Simulation summary

crystal & symmetry & theory & result & observed \\
\hline
CsGaO$_{2}$ & P2$_{1}$2$_{1}$2$_{1}$ & DFT-PBEsol & mass density 5.59 g/cc & - \\
HgTe & Pm-3m & r2SCAN+D4 & mass density 10.19 g/cc; decomposition energy ΔE$_{d}$ (compound minus competing phases) 444 meV per atom; density of states at the Fermi level 0.74 per eV per atom & HgTe (coloradoite, F-43m): density 8.04 g/cm³ \\